Within r²SCAN, Rh₄ThZn₃ (R3̄m) is found to have a bulk modulus B_0 of 155 GPa. Within r²SCAN, GeSSc₂ (I4₁/amd) is found to have a bulk modulus B_0 of 90 GPa. TaTc (Pm-3m) was studied in r²SCAN, where its bulk modulus B_0 equals 274 GPa. Within r²SCAN+rVV10, MgAu2 (Pnma) is found to have a bulk modulus B_0 of 119 GPa. Within GGA-PBEsol, Mg2Ni3Sn2 (R3m) is found to have a bulk modulus B_0 of 106 GPa. CoRu₃ (Pm3̄m) was studied in r²SCAN, where its bulk modulus B_0 equals 286 GPa. Within r²SCAN+U, AlCo₂Na₃O₆ (C2/m) is found to have a bulk modulus B_0 of 156 GPa. BeCaGe (P6̄m2) was studied in r²SCAN, where its bulk modulus B_0 equals 63 GPa. Within r²SCAN+U, NaRu2V3O12 (P-1) is found to have a bulk modulus B_0 of 68 GPa. Within r²SCAN, defect chalcopyrite CoGa₂S₄ is found to have a bulk modulus B_0 of 51 GPa. Within r²SCAN, CaZn(CO3)2 (R-3) is found to have a bulk modulus B_0 of 106 GPa. Al₅Se₄Te₄ (F4̄3m) was studied in r²SCAN, where its bulk modulus B_0 equals 42 GPa. CuO₄Sr (P1̄) was studied in r²SCAN+U, where its bulk modulus B_0 equals 61 GPa. A15 IrV₃ was studied in r²SCAN, where its bulk modulus B_0 equals 257 GPa. Ba₂La₃NbO₁₅Ti₃ (P3c1) was studied in r²SCAN, where its bulk modulus B_0 equals 133 GPa. Within r²SCAN+rVV10, BiOSr₃ (Pm3̄m) is found to have a bulk modulus B_0 of 44 GPa. Within r²SCAN, Ag₆CdLi (P4/mmm) is found to have a bulk modulus B_0 of 86 GPa. Within r²SCAN+U, Bi₂MgMnO₆ (R3) is found to have a bulk modulus B_0 of 114 GPa. Within r²SCAN, Nb₅Rh (Cmmm) is found to have a bulk modulus B_0 of 196 GPa. CuO₆V₂ (P1̄) was studied in GGA-PBEsol, where its bulk modulus B_0 equals 41 GPa. Within r²SCAN, HfO₄Zr (P4̄m2) is found to have a bulk modulus B_0 of 195 GPa. Within r²SCAN+rVV10, CaO₄Ti₂ (Cmcm) is found to have a bulk modulus B_0 of 202 GPa. Al₂EuS₄ (Fddd) was studied in r²SCAN, where its bulk modulus B_0 equals 45 GPa. Within GGA-PBEsol, NdIr3B2 (P6/mmm) is found to have a bulk modulus B_0 of 251 GPa.